Calculated properties

| crystal | case | method | remark | result |
|---|---|---|---|---|
| the gas-phase ion-pair formation e⁻ + WO2Me → WO2⁻ + CH3⁺ + e⁻ | - | ωB97M-V//ωB97X-D3(BJ) | not checked against measurements | thermochemical threshold energy at 0 K 10.97 eV |
| gaseous cyclo[CH2CH2CH2CHCH] | - | PBE0-D3(BJ) | - | dipole moment 0.25 D; HOMO energy -6.83 eV; calculated HOMO-LUMO gap 6.71 eV; zero-point energy 307.3 kJ/mol; standard entropy at 298 K 289 J/(mol K) |
| gas-phase dissociative electron attachment e⁻ + GeCl3(Me-amd) → GeCl2(Me-amd)⁻ (rearranged) + Cl | Me-amd: N,N'-dimethylacetamidinato | ωB97M-V//ωB97X-D3(BJ) | not checked against measurements | thermochemical threshold energy at 0 K 0.68 eV |
| amorphous phase of In-Ga-Zn-O with 1:4:1 cation stoichiometry | O atom (bonded to 1 In and 2 Ga; 2.86 Å from the defect) at an O vacancy holding two H (charge 0; as two H on metals; the missing O was bonded to 1 In and 2 Ga; nearest metals Ga at 2.1 Å, Ga at 2.4 Å, In at 2.5 Å, Ga at 2.9 Å and Ga at 3.3 Å) | HSE06 on r2SCAN geometries | such values missed their lab check; a learned potential made the glass | quadrupole coupling C_Q of ¹⁷O 6.07 MHz |
| a-InGaZnO₄ cooled at a rate of 3 × 10¹² K/s | O atom (neighbours Zn at 1.87 Å (which has 4 O), Ga at 1.93 Å (5 O), In at 2.09 Å (5 O)), defect-free, melt-quenched sample 5 | HSE06 ΔSCF on r2SCAN geometries | not checked against measurements; a learned potential made the glass | core-level O 1s binding-energy shift (relative to its element's mean in the defect-free film) -0.37 eV |
| H₂SO₄ attack on cluster-modeled low-k organosilicate (Si(CH₃)₃-OSiH₃) in water with Si-O bond rupture | explicit solvation by 3 extra waters, 1 molar etchant in preassociated form, direct channel, not via an adduct | PBE0-D3(BJ)/SMD//B3LYP-D4 | this method missed its lab check | Gibbs energy of the reactant complex relative to the separated reactants (25 °C) 20.2 kJ/mol; Gibbs energy of the transition state relative to the separated reactants (Si-O forms, Si-O breaks and 2 H transfers, 25 °C) 98.7 kJ/mol; Gibbs energy of the product complex relative to the separated reactants (25 °C) 22.1 kJ/mol |
| C on O's site in a stack of orthorhombic Hf0.5Zr0.5O2 between W(001) electrodes with 6.0 more O per nm² | at interface 1, in the electrode monolayer next to the oxide, with 1 W–defect and 2 Zr–defect bonds, 7.5×10¹³ cm⁻² | HSE | one site in one model; the defect moves or rebonds away from this site; not checked against measurements | formation energy at the electrode's Fermi level (against graphite and O2 molecules) 3.93 eV |
| gas-phase reaction WO2Br → WOBr + O | - | ωB97M-V//PBE0-D3(BJ) | not checked against measurements | reaction enthalpy at 298 K 666.6 kJ/mol |
| (100) surface of brookite (Pbca) TiO2 | long axis a, bare, lowest termination found | r2SCAN+rVV10 | not checked against measurements | surface energy 1.37 J/m² |
| amorphous phase of In-Ga-Zn-O with 1:1:2 cation stoichiometry | O atom (bonded to 4 In; 3.52 Å from the defect) at an O vacancy holding one H (charge +1; as H on metal; the missing O was bonded to 2 In and 2 Zn; nearest metals Zn at 1.9 Å, In at 2.1 Å, In at 2.5 Å, Zn at 3.0 Å and Ga at 3.4 Å) | r²SCAN | such values missed their lab check; a learned potential made the glass | quadrupole coupling C_Q of ¹⁷O -2.02 MHz; field-gradient asymmetry η 0.58 |
| SiH₂I₂ adsorbed on monolayer MoS₂ (freestanding) | adsorbed as the whole molecule, 0.72 per square nanometre | r2SCAN+rVV10 | not checked against measurements | adsorption energy (negative if bound) -0.43 eV |
| gas-phase reaction NiCl2(NH2Me) → NiCl2 + MeNH2 | - | CCSD(T)//PBE0-D3(BJ) | the program warned about an electronic state | bond dissociation enthalpy at 298 K 153.4 kJ/mol |
| a-Al₂O₃ (7.2 OH/nm²) | full inhibitor layer of pyrrole (bound by pyrrole + OH* → C4H4N* + H2O), supercell area 1.11 nm², surface density 2.7 molecules per nm² | r2SCAN+rVV10 | this method missed its lab check on layers' densities and losses; one patch of a glass that a learned potential made; sensitive to the site; the slab has a lower form; this layer may not form | mean reaction energy per molecule 0.18 eV; reaction energy of putting back the most weakly held molecule 0.21 eV |
| free-standing ZrO₂ slab (parent phase: polar orthorhombic Pca21, orientation: (110), cation layers: 8) | polar c axis, -1.5% in-plane biaxial strain, unpassivated | r2SCAN on r2SCAN+rVV10 geometries | not checked against measurements | surface energy (mean of both faces, relative to the equally strained crystal) 1.73 J/m2; energy relative to the bulk monoclinic (P21/c) phase without strain 563.8 meV per cation; energy of the equally strained crystal that it was cut from relative to the bulk monoclinic (P21/c) phase without strain 77.1 meV per cation; magnitude of the difference between its faces' vacuum levels 0.00 eV |
| amorphous SiO2 with 4.1 OH per nm² | etch step (*O)3Si(OH) + SF4(g) → (*O)3SiF + SF3(OH)(g) (SF4 replacing OH), at a site where one Si atom starts bonded to O at 1.59, O at 1.61, O at 1.64, O at 1.65 Å, 1.45 nm² cell | rev-vdW-DF2//r2SCAN+rVV10 | not checked against measurements; a better way to the gas may need less; one patch of a glass that a learned potential made; one site of one small amorphous model; the surface is metastable, as it has a lower form | desorption energy of the gaseous product 0.19 eV |
| glassy Ga₂O₃ | Ga atom (bonded to 6 O; 3.98 Å from the defect) at interstitial H (charge -1; as H on metal; nearest metals Ga at 1.6 Å, Ga at 2.8 Å, Ga at 2.9 Å, Ga at 3.0 Å and Ga at 3.2 Å) | HSE06 on r2SCAN geometries | such values missed their lab check; a learned potential made the glass; usually not the lowest form at this charge | quadrupole coupling C_Q of ⁷¹Ga -23.5 MHz |
| loss of a C atom from COH* to the Ir(111) surface, leaving OH* + C* | - | RPBE//rev-vdW-DF2 | not checked against measurements | reaction energy (each species adsorbed separately) 1.01 eV |
| indium-doped ZrO₂, antipolar orthorhombic phase (Pbca), 12.5% of cation sites doped, 3.12% of oxygen sites vacant as compensation | zero external stress, random alloy modelled by one Zr₂₈In₄O₆₂ SQS | r2SCAN+rVV10 | - | effective coordination number of In 6.1; mean bond length of In 2.173 Å; effective coordination number of Zr 6.6; mean bond length of Zr 2.142 Å; effective coordination number of O 3.4; mean bond length of O 2.144 Å |
| bare Ru(0001) | reaction Hf(OtBu)4 → Hf(OtBu)3* + OtBu* (Hf(OtBu)4 = tetrakis(tert-butoxo)hafnium) at a full inhibitor layer of (dimethylamino)trimethylsilane (bound by SiMe3(NMe2) → SiC5H14N* + ½ H2; 1.9 per nm²), less one molecule per cell,, 1.57 nm² cell, gas at 10 Pa | transition-state theory on rev-vdW-DF2//r2SCAN+rVV10 | not checked against measurements; an unconfirmed saddle; the product can fall back, so it assumes a further step that takes 1 s; with estimated vibrations | log10 of the net rate per site in s⁻¹, ignoring competing reactions (150 °C) -19.5; log10 of the net rate per site in s⁻¹, ignoring competing reactions (250 °C) -19.1; log10 of the net rate per site in s⁻¹, ignoring competing reactions (350 °C) -18.9 |
| Al–Gd co-doped polar o-phase HfO₂ (Pca2_1) with Al on 3.12% and Gd on 3.12% of cation sites, compensated by vacancies on 1.56% of O sites | zero external stress, one Hf₃₀AlGdO₆₃ SQS supercell, one domain, index 1 for the long axis and 3 for the polar axis, pointing along P relative to fluorite | LDA | not checked against measurements | piezoelectric constant e33 -1.52 C/m²; piezoelectric constant e31 -1.37 C/m²; piezoelectric constant e32 -1.36 C/m²; piezoelectric constant e15 -0.13 C/m²; piezoelectric constant e24 0.76 C/m² |
| splitting of a free RuCl₂(CO) molecule into neutral RuCl(CO) and Cl fragments | - | r2SCAN-D4//ωB97X-D3(BJ) | not checked against measurements; a ground state's spin is unsure | bond dissociation energy at 0 K 3.65 eV |
| gas-phase dissociative ionization e⁻ + In(C5Me5)Me2 → In(C5Me5)Me⁺ + CH3 + 2 e⁻ | - | r2SCAN-D4//ωB97X-D3(BJ) | not checked against measurements | thermochemical threshold energy at 0 K 7.70 eV |
| gas-phase formation of Sc(CH₃)Br₂ and Al(CH₃)₂Br from ScBr₃ and Al(CH₃)₃ via ligand exchange | - | CCSD(T)//ωB97X-D3(BJ) | not checked against measurements | reaction enthalpy at 298 K 47.2 kJ/mol |
| otherwise H-terminated Si(110) | band of the Si-H stretch of SiH bonded to three Si (2 modes per cell) at the reacting site after the step SiH3CH3(g) → SiH2CH3* + H* (at two bonded surface atoms (bare Si and bare Si)), in-plane cell area of 1.3 nm² | GGA-PBEsol | the product may have lower forms | mean length of the stretching bonds 1.510 Å |
| oxygen vacancy with incorporated selenium near the interface between amorphous Al₂O₃ and the amorphous InGaZnO₄ beneath it | 0.6 Å into the a-Al₂O₃ from interface 1 | HISS | one site in one model; a lower structure may be missing; the passivant doesn't stay bonded at the defect; includes a wider rearrangement of the stack; its depth differs with its charge; not checked against measurements | passivation reaction energy (negative if exothermic) exchanging atoms with trigonal Se (Fermi level at mid-gap of amorphous InGaZnO4) 1.70 eV; passivation reaction energy (negative if exothermic) from H2Se, releasing H2 (Fermi level at mid-gap of amorphous InGaZnO4) 1.73 eV |
| reaction AlH3(N(CH3)3)* → AlH2(N(CH3)3)* + H* on Al/Ni-terminated NiAl(110) precovered with 12.8 Al per nm² | in-plane cell area 0.94 nm² | harmonic transition-state theory on rev-vdW-DF2 | this method missed its lab check on clean surfaces' barriers; may be too fast, as any rise to the separated fragments isn't counted | log10 of the forward rate constant in s⁻¹ (200 °C) 12.8; log10 of the forward rate constant in s⁻¹ (300 °C) 12.9; log10 of the forward rate constant in s⁻¹ (400 °C) 13.0; log10 of the reaction probability per collision from the gas (300 °C) 0.0 |
| gaseous Hf(NH3)⁺ | doublet, cation of: amminehafnium | ωB97X-D3(BJ) | - | Hirshfeld charge on the Hf atom 0.62 e; Hirshfeld charge on the ammine ligand 0.38 e; Hirshfeld spin population on the Hf atom 0.97; Hirshfeld spin population on the ammine ligand 0.03 |
| L12 Al3Sc(111) / 11 atomic planes of Ta-terminated rock-salt TaN(111) / L12 Al3Sc(111) junction | stack listed bottom to top, 4:13:4 surface unit cells, maximum strain 2.1%, twist between close-packed rows of successive crystals 14° then 14°, leads twinned | r²SCAN | an idealized interface | interlayer spacing (between the lower Al3Sc and the TaN) 2.41 Å; shortest Al-N distance (between the lower Al3Sc and the TaN) 3.55 Å; shortest Al-Ta distance (between the lower Al3Sc and the TaN) 2.65 Å; shortest Sc-N distance (between the lower Al3Sc and the TaN) 3.77 Å; shortest Sc-Ta distance (between the lower Al3Sc and the TaN) 2.86 Å |
| Ti(CH3NCH2) adsorbed on Si-terminated C54-TiSi2(111) | - | rev-vdW-DF2 | - | C-N bond length within the adsorbate 1.44 Å |
| MoOBr₃ adsorbed on Mo(110) with an C precoverage of 8.9 nm⁻² | in-plane cell area 1.12 nm² | rev-vdW-DF2 | this method missed its lab check on clean surfaces; the surface itself rearranges; an adsorbed state may be short-lived; the layer has a lower arrangement that the search missed; may include a further rebuilding of the surface | adsorption energy (negative if bound) -5.94 eV; change in adsorption energy from the clean surface (positive if weaker) -0.02 eV |
| single K atom on freestanding monolayer h-BN with a tetravacancy (one N and its three nearest neighbours missing) | - | rev-vdW-DF2 on r2SCAN+rVV10 geometries | the same calculation in r2SCAN+rVV10 missed its lab check | binding energy (at its deepest site, against the free atom, positive if bound) 3.54 eV; energy relative to the free atom (at the transition state for passing through) -2.99 eV; energy relative to an adatom on the pristine sheet (at its deepest site) -3.32 eV; energy relative to an adatom on the pristine sheet (at the transition state for passing through) -2.77 eV |
| hydroxylated monoclinic HfO₂ (001) facet with 7.6 μ-OH groups per nm² | Cl atom (bonded to Hf of the surface; accepting an H bond from O) of reacted SiMe3Cl (split into C3H9Si (on O) and Cl (on Hf)), adsorbed at a surface density of 0.95 × 10¹⁴ per cm² | r2SCAN on r2SCAN+rVV10 geometries | other products may be lower | Bader charge of Cl (ground state) -0.73 e; Bader charge of Cl (with the core hole, counting its charge) 0.03 e; adsorbate's gain of Bader electrons with the core hole (which overstates the charge transfer) 0.20 |